First-principles data

Crystal; Space group; Case; Functional; Formation enthalpy [eV]
ZrTeS4; -; neutral Te vacancy in a sheet, 36-atom cell, from the pure elements; SevenNet-l3i5 (machine-learned potential); 2.6
ZrIrIn5; P4/mmm; neutral Ir vacancy, 28-atom cell, from the pure elements; MACE-MPA-0 (machine-learned potential); 1.1